Computed values

Formula	Symmetry	Method	Formation energy [eV/atom]
tetragonal PtNb2	P4/nmm	WC	-0.4
orthorhombic Sn2CuAuPt4	Amm2	r²SCAN	-0.2
rhombohedral La2Ge2Se	R-3m	GAM	-0.9
V3SnO8	Immm	r²SCAN	-2.4